DFT results

formula & system & functional & remark & result \\
\hline
amorphous oxide of In and Ga in the atomic ratio 1:2 & In atom (with a share of the trapped electrons; neighbours O at 2.19, 2.20, 2.23, 2.27 and 2.29 Å; nearest metal In at 2.83 Å; 2.08 Å from the defect) at an O vacancy holding one H (charge -1; as H on metal; the missing O was bonded to 2 In and 2 Ga; nearest metals In at 1.8 Å, Ga at 2.0 Å, In at 2.1 Å, Ga at 2.5 Å and Ga at 3.7 Å) & LAK ΔSCF on r2SCAN geometries & not checked against measurements; a learned potential made the glass; metals trap two of the electrons, and in HSE06 such forms are almost never as stable as charge +1; without the cell's charged background, about 0.2 eV higher per unit of positive charge & In 3d BE shift vs. mean In BE of the defect-free film -0.65 eV \\
amorphous In-Zn oxide (In:Zn = 5:1) & In atom (neighbours O at 2.13, 2.17, 2.19, 2.20 and 2.37 Å; H at 1.91 Å; nearest metal Zn at 2.75 Å; 1.91 Å from the defect) at interstitial H (charge -1; as H on metal; nearest metals In at 1.9 Å, In at 1.9 Å, In at 3.2 Å, In at 3.2 Å and In at 3.5 Å) & r2SCAN ΔSCF & not checked against measurements; a learned potential made the glass; usually not the lowest form at this charge; includes a lasting rearrangement of the glass; without the cell's charged background, about 0.2 eV higher per unit of positive charge & In 3d BE shift vs. mean In BE of the defect-free film 0.06 eV \\
amorphous multicomponent oxide with In, Ga and Zn cations in a mole ratio of 2:1:2 & In atom (neighbours O at 2.11, 2.15, 2.23, 2.23, 2.29 and 2.36 Å; nearest metal Ga at 3.15 Å; 3.82 Å from the defect) at an O vacancy (charge +2; the missing O was bonded to 1 In, 1 Ga and 1 Zn; nearest metals Ga at 1.9 Å, Zn at 2.0 Å, In at 2.6 Å, Ga at 3.3 Å and Ga at 3.3 Å) & r2SCAN ΔSCF & not checked against measurements; a learned potential made the glass; includes a lasting rearrangement of the glass; without the cell's charged background, about 0.2 eV higher per unit of positive charge & In 3d BE shift vs. mean In BE of the defect-free film 0.35 eV \\
amorphous multicomponent oxide with In, Ga and Zn cations in a mole ratio of 5:1:3 & In atom (neighbours O at 2.12, 2.12, 2.16, 2.19, 2.33 and 2.46 Å; nearest metal Zn at 3.23 Å; 3.67 Å from the defect) at interstitial H (charge +1; as a hydroxyl; nearest metals Ga at 2.3 Å, In at 2.5 Å, Ga at 2.8 Å, In at 2.9 Å and Zn at 3.0 Å) & HSE06 ΔSCF on r2SCAN geometries & not checked against measurements; a learned potential made the glass; includes a lasting rearrangement of the glass; without the cell's charged background, about 0.2 eV higher per unit of positive charge & In 3d BE shift vs. mean In BE of the defect-free film -0.24 eV \\
amorphous In-Ga oxide (In:Ga = 3:1) & In atom (neighbours O at 2.05, 2.08, 2.11, 2.13 and 2.33 Å; nearest metal Ga at 2.99 Å; 3.94 Å from the defect) at interstitial H (charge +1; as a hydroxyl; nearest metals In at 2.4 Å, In at 2.6 Å, In at 2.6 Å, In at 2.8 Å and In at 2.9 Å) & LAK ΔSCF on r2SCAN geometries & not checked against measurements; a learned potential made the glass; without the cell's charged background, about 0.2 eV higher per unit of positive charge & In 3d BE shift vs. mean In BE of the defect-free film 0.45 eV \\
amorphous oxide of In and Zn in the atomic ratio 2:1 & In atom (neighbours O at 2.08, 2.11, 2.14, 2.29, 2.38 and 2.53 Å; nearest metal In at 3.15 Å; 2.24 Å from the defect) at an O vacancy (charge +2; the missing O was bonded to 3 In; nearest metals In at 2.0 Å, In at 2.0 Å, In at 2.2 Å, In at 3.4 Å and In at 3.4 Å) & r2SCAN ΔSCF & not checked against measurements; a learned potential made the glass; without the cell's charged background, about 0.2 eV higher per unit of positive charge & In 3d BE shift vs. mean In BE of the defect-free film -0.13 eV \\
a-HfO$_{2}$/a-In$_{3}$GaZn$_{2}$O$_{8}$ stack & In atom (bonded to 1 H at 1.83 Å and 4 O at 2.02 to 2.19 Å; bonded to the added H; 1.3 Å into the amorphous In3GaZn2O8 from the interface) at an O vacancy with added 2 H (charge +2; 1.3 Å into the amorphous In3GaZn2O8 from the interface) in a stack & r2SCAN ΔSCF on HSE06 geometries & atoms' shifts narrowly missed their lab check; one small model of the interface & In 3d binding energy shift with respect to the same atom without the defect 0.45 eV \\
amorphous multicomponent oxide with In, Ga and Zn cations in a mole ratio of 2:1:1 & In atom (neighbours O at 2.06, 2.09, 2.14, 2.16 and 2.40 Å; nearest metal Zn at 3.26 Å; 3.02 Å from the defect) at interstitial H (charge +1; as a hydroxyl; nearest metals Zn at 2.6 Å, In at 2.7 Å, In at 3.0 Å, In at 3.0 Å and In at 3.0 Å) & r2SCAN ΔSCF & not checked against measurements; a learned potential made the glass; includes a lasting rearrangement of the glass; without the cell's charged background, about 0.2 eV higher per unit of positive charge & In 3d BE shift vs. mean In BE of the defect-free film 0.07 eV \\
amorphous oxide of In and Ga in the atomic ratio 1:1 & In atom (with a share of the trapped electrons; neighbours O at 2.09, 2.11, 2.16 and 2.56 Å; nearest metal In at 2.79 Å; 4.7 Å from the defect) at interstitial H (charge -1; as a hydroxyl; nearest metals Ga at 2.6 Å, In at 2.7 Å, In at 2.9 Å, In at 2.9 Å and Ga at 2.9 Å) & r2SCAN ΔSCF & not checked against measurements; a learned potential made the glass; metals trap two of the electrons, and in HSE06 such forms are almost never as stable as charge +1; without the cell's charged background, about 0.2 eV higher per unit of positive charge & In 3d BE shift vs. mean In BE of the defect-free film -0.30 eV \\
amorphous multicomponent oxide with In, Ga and Zn cations in a mole ratio of 1:3:6 & In atom (with a share of the trapped electrons; neighbours O at 2.16, 2.19, 2.24 and 2.27 Å; nearest metal In at 2.84 Å; 2.75 Å from the defect) at interstitial H (charge -1; as a hydroxyl; nearest metals Zn at 2.5 Å, Zn at 2.6 Å, In at 2.7 Å, In at 2.8 Å and In at 3.1 Å) & r2SCAN ΔSCF & not checked against measurements; a learned potential made the glass; metals trap two of the electrons, and in HSE06 such forms are almost never as stable as charge +1; without the cell's charged background, about 0.2 eV higher per unit of positive charge & In 3d BE shift vs. mean In BE of the defect-free film -0.13 eV \\
In$_{2}$O$_{3}$ in the amorphous phase & In atom (neighbours O at 2.07, 2.12, 2.16, 2.27, 2.27 and 2.30 Å; nearest metal In at 3.09 Å; 2.69 Å from the defect) at interstitial H (charge +1; as a hydroxyl; nearest metals In at 2.4 Å, In at 2.4 Å, In at 2.5 Å, In at 2.7 Å and In at 3.5 Å) & HSE06 ΔSCF on r2SCAN geometries & not checked against measurements; a learned potential made the glass; the structure isn't a minimum in HSE06; without the cell's charged background, about 0.2 eV higher per unit of positive charge & In 3d BE shift vs. mean In BE of the defect-free film 0.14 eV \\
amorphous multicomponent oxide with In, Ga and Zn cations in a mole ratio of 3:2:1 & In atom (neighbours O at 2.14, 2.14, 2.15, 2.18 and 2.22 Å; nearest metal Ga at 3.03 Å; 2.02 Å from the defect) at an O vacancy (charge +2; the missing O was bonded to 3 In; nearest metals In at 2.0 Å, In at 2.3 Å, In at 2.4 Å, Ga at 3.1 Å and Ga at 3.4 Å) & r2SCAN ΔSCF & not checked against measurements; a learned potential made the glass; without the cell's charged background, about 0.2 eV higher per unit of positive charge & In 3d BE shift vs. mean In BE of the defect-free film 0.77 eV \\